Computed values

aqueous-phase ligand exchange [Ag(CH2N5)(H2O)] + CH2N5⁻ ⇌ [Ag(CH2N5)2]⁻ + H2O, ligand, in any protonation state: 5-aminotetrazolate | ωB97M-V/SMD//B3LYP-D4 with no outer waters (remark: this method missed its lab check; the method's mean absolute error on like measurements is 9.3 log units) | common logarithm of the equilibrium binding constant at 25 °C: 6.5 | standard molar Gibbs energy of reaction at 25 °C: -37.1 kJ/mol
the aqueous equilibrium [Fe(NH2OH)(H2O)5]²⁺ + NH2OH ⇌ [Fe(NH2OH)2(H2O)4]²⁺ + H2O, ligand, in any protonation state: hydroxylamine | r²SCAN-D4/SMD//B3LYP-D4 with 12 explicit outer waters (remark: the same calculation in ωB97M-V/SMD missed its lab check; the method's mean absolute error on like measurements is 2.9 log units) | common logarithm of the equilibrium binding constant at 25 °C: 1.4
Pb(H2O)6²⁺ + Br⁻ = PbBr(H2O)4⁺ + 2 H2O (aqueous) | PBE0-D3(BJ)/SMD//B3LYP-D4 with 12 explicit outer waters (remark: the same calculation in ωB97M-V/SMD missed its lab check; the method's mean absolute error on like measurements is 3.3 log units) | common logarithm of the equilibrium binding constant at 25 °C: 1.1
Pb(H3SiO4)(H2O)3+ + H3SiO4- = Pb(H3SiO4)2(H2O)2 + H2O (aqueous), ligand, in any protonation state: silicate | ωB97M-V/SMD//B3LYP-D4 with 12 explicit outer waters plus a DLPNO-CCSD(T) correction found without them (remark: the same calculation in ωB97M-V/SMD missed its lab check; the method's mean absolute error on like measurements is 2.3 log units) | common logarithm of the equilibrium binding constant at 25 °C: 5.4
aqueous complex formation ([Mn(C2H7NO)(H2O)4]^2+ + C2H7NO = [Mn(C2H7NO)2(H2O)2]^2+ + 2 H2O), ligand, in any protonation state: ethanolamine | ωB97M-V/SMD//B3LYP-D4 with 12 explicit outer waters (remark: this method missed its lab check; the method's mean absolute error on like measurements is 2.5 log units; a structure keeps a stray imaginary mode) | common logarithm of the equilibrium binding constant at 25 °C: 3.4 | standard molar Gibbs energy of reaction at 25 °C: -19.6 kJ/mol
complex formation step C6H5N3 + [Ru(C6H5N3)(H2O)5]³⁺ ⇌ [Ru(C6H5N3)2(H2O)4]³⁺ + H2O in aqueous medium, ligand, in any protonation state: benzotriazole | PBE0-D3(BJ)/SMD//B3LYP-D4 with no outer waters (remark: the same calculation in ωB97M-V/SMD missed its lab check; the method's mean absolute error on like measurements is 10.0 log units) | common logarithm of the equilibrium binding constant at 25 °C: 8.1
Fe(CN)2(H2O)4+ + CN- = Fe(CN)3(H2O)3 + H2O (aqueous), ligand, in any protonation state: cyanide | PBE0-D3(BJ)/SMD//B3LYP-D4 with no outer waters (remark: the same calculation in ωB97M-V/SMD missed its lab check; the method's mean absolute error on like measurements is 10.0 log units) | common logarithm of the equilibrium binding constant at 25 °C: 20.1
reaction [VO(H2O)5]²⁺ + H3SiO4⁻ ⇌ [VO(H3SiO4)(H2O)4]⁺ + H2O in aqueous solution, ligand, in any protonation state: silicate | PBE0-D3(BJ)/SMD//B3LYP-D4 with no outer waters (remark: the same calculation in ωB97M-V/SMD missed its lab check; the method's mean absolute error on like measurements is 10.0 log units) | common logarithm of the equilibrium binding constant at 25 °C: 18.4
Pd(NO3)(H2O)3+ + NO3- = Pd(NO3)2(H2O)2 + H2O (aqueous), ligand, in any protonation state: nitrate | ωB97M-V/SMD//B3LYP-D4 with no outer waters (remark: this method missed its lab check; the method's mean absolute error on like measurements is 9.3 log units) | common logarithm of the equilibrium binding constant at 25 °C: 1.8 | standard molar Gibbs energy of reaction at 25 °C: -10.5 kJ/mol
reaction [Cr(H3SiO4)(H2O)5]²⁺ + H3SiO4⁻ ⇌ [Cr(H3SiO4)2(H2O)4]⁺ + H2O in aqueous solution, ligand, in any protonation state: silicate | ωB97M-V/SMD//B3LYP-D4 with 12 explicit outer waters (remark: this method missed its lab check; the method's mean absolute error on like measurements is 2.5 log units) | common logarithm of the equilibrium binding constant at 25 °C: 6.4 | standard molar Gibbs energy of reaction at 25 °C: -36.8 kJ/mol
complexation equilibrium [Zn(H2O)6]²⁺ + C6H8N3O2⁻ ⇌ [Zn(C6H8N3O2)(H2O)3]⁺ + 3 H2O in water, ligand, in any protonation state: L-histidinate | r²SCAN-D4/SMD//B3LYP-D4 with no outer waters (remark: the same calculation in ωB97M-V/SMD missed its lab check; the method's mean absolute error on like measurements is 10.1 log units) | common logarithm of the equilibrium binding constant at 25 °C: 17.6
formation of [V(C6H5O7)(H2O)3] and 3 H2O from aqueous [V(H2O)6]³⁺ and C6H5O7³⁻, ligand, in any protonation state: citrate | r²SCAN-D4/SMD//B3LYP-D4 with 12 explicit outer waters (remark: the same calculation in ωB97M-V/SMD missed its lab check; the method's mean absolute error on like measurements is 2.9 log units) | common logarithm of the equilibrium binding constant at 25 °C: 18.1
binding of SO4²⁻ to [La(SO4)(H2O)8]⁺ in water to give [La(SO4)2(H2O)7]⁻ and H2O, ligand, in any protonation state: sulfate | LC-ωPBE-D3(BJ)/SMD//B3LYP-D4 with no outer waters (remark: the same calculation in ωB97M-V/SMD missed its lab check; the method's mean absolute error on like measurements is 10.4 log units) | common logarithm of the equilibrium binding constant at 25 °C: 7.0
conversion of [Ag(C3H4N2)(H2O)2]⁺ plus C3H4N2 to [Ag(C3H4N2)2]⁺ plus 2 H2O in aqueous medium, ligand, in any protonation state: imidazole | LC-ωPBE-D3(BJ)/SMD//B3LYP-D4 with no outer waters (remark: the same calculation in ωB97M-V/SMD missed its lab check; the method's mean absolute error on like measurements is 10.4 log units) | common logarithm of the equilibrium binding constant at 25 °C: 8.2
aqueous equilibrium [Bi(SO4)(H2O)6]⁺ + SO4²⁻ ⇌ [Bi(SO4)2(H2O)6]⁻, ligand, in any protonation state: sulfate | ωB97M-V/C-PCM//B3LYP-D4 with no outer waters (remark: the same calculation in ωB97M-V/SMD missed its lab check) | common logarithm of the equilibrium binding constant at 25 °C: 21.0
aqueous complex formation ([Hg(C3H4N2)(H2O)5]^2+ + C3H4N2 = [Hg(C3H4N2)2(H2O)2]^2+ + 3 H2O), ligand, in any protonation state: imidazole | PBE0-D3(BJ)/SMD//B3LYP-D4 with no outer waters (remark: the same calculation in ωB97M-V/SMD missed its lab check; the method's mean absolute error on like measurements is 10.0 log units) | common logarithm of the equilibrium binding constant at 25 °C: 13.4